First-principles data

DFT-r2SCAN gives CuRu2W in Pmmm an electron-phonon resistivity at 300 K of 17.0 micro-ohm cm.
DFT-r2SCAN gives CaMgSi2Al in I-4m2 an electron-phonon resistivity at 300 K of 27.9 micro-ohm cm.
DFT-PBEsol gives PtIrMg4Si2 in P-6m2 (lattice fixed to that of Mg4IrPtAl2) an electron-phonon resistivity at 300 K of 10.5 micro-ohm cm.
DFT-r2SCAN gives InCuAgY in F-43m an electron-phonon resistivity at 300 K of 19.9 micro-ohm cm.